Simulation summary

ordered Sn0.2Ge0.8 in R3m by r²SCAN (remark: metallic, and in good metals electrons carry most of the heat; the lattice part leaves out scattering by electrons, so may be too high) => lowest optical phonon at the zone centre (negative if imaginary) 39.65 cm⁻¹, mean lattice thermal conductivity at 300 K 24.33 W/(m K), lattice thermal conductivity across the c axis at 300 K 27.44 W/(m K), lattice thermal conductivity along the c axis at 300 K 18.11 W/(m K), mean lattice thermal conductivity at 300 K with a single isotope of each element 26.88 W/(m K)
Ga2NP in R3m, +3% biaxial strain in the (0001) plane, other dimensions held by SevenNet-0 (machine-learned potential) => lowest optical phonon at the zone centre (negative if imaginary) 60.09 cm⁻¹
Na2InGaS4 in I-42m by LDA => lowest optical phonon at the zone centre (negative if imaginary) 69.92 cm⁻¹, mean electronic relative permittivity 4.733, long-wavelength refractive index (mean over directions) 2.176
HfZrCN in P-6m2 by GGA-PBEsol => lowest optical phonon at the zone centre (negative if imaginary) 88.26 cm⁻¹, resistivity from phonons at 300 K (in the basal plane) 31.04 μΩ cm, resistivity from phonons at 300 K (along c) 19.11 μΩ cm, electron-phonon coupling constant λ 0.393, electrons' mean free path at 300 K 7.737 nm
PtNiGe2Si2 in R-3m, +2.4% uniaxial strain along [0001], other dimensions held by GGA-PBEsol => lowest optical phonon at the zone centre (negative if imaginary) 56.48 cm⁻¹
Mo2IrNi intermetallic in I4/mmm by GGA-PBEsol => lowest optical phonon at the zone centre (negative if imaginary) 127.0 cm⁻¹, resistivity from phonons at 300 K (in the basal plane) 21.10 μΩ cm, resistivity from phonons at 300 K (along c) 54.79 μΩ cm, electron-phonon coupling constant λ 0.995, electrons' mean free path at 300 K 5.509 nm
Y3CuZn2 intermetallic in P4/mmm by HSE06 => lowest optical phonon at the zone centre (negative if imaginary) 75.02 cm⁻¹
Ti3Sn intermetallic in Pm-3m, +0.5% uniaxial strain along [111] by PET-MAD-S 1.6 (machine-learned potential) => lowest optical phonon at the zone centre (negative if imaginary) 170.2 cm⁻¹
RaPbTeO6 in P312 by GGA-PBEsol => lowest optical phonon at the zone centre (negative if imaginary) 73.56 cm⁻¹, mean electronic relative permittivity 3.950, long-wavelength refractive index (mean over directions) 1.987, birefringence (extraordinary less ordinary index) -0.248
Ti2MoNi intermetallic in P4/mmm by SevenNet-0 (machine-learned potential) => lowest optical phonon at the zone centre (negative if imaginary) 99.41 cm⁻¹
CdNiC2O6 in R-3, -2% biaxial strain in the (0001) plane by SevenNet-0 (machine-learned potential) => lowest optical phonon at the zone centre (negative if imaginary) 114.7 cm⁻¹
lanthanum nickel phosphide LaNiP in I4_1md, on the lattice of LaNiAs by r²SCAN => lowest optical phonon at the zone centre (negative if imaginary) 81.46 cm⁻¹
CoNi5 in P-6m2 by GGA-PBEsol => lowest optical phonon at the zone centre (negative if imaginary) 72.61 cm⁻¹
Pt2CoAl3 in P4/mmm by GGA-PBEsol => lowest optical phonon at the zone centre (negative if imaginary) 52.39 cm⁻¹
In3Al3NP5 in P3m1, +1.5% uniaxial strain along [1-100] by r²SCAN => lowest optical phonon at the zone centre (negative if imaginary) 39.50 cm⁻¹
SrCaI2Br2 in P-1 by SevenNet-0 (machine-learned potential) => lowest optical phonon at the zone centre (negative if imaginary) 36.05 cm⁻¹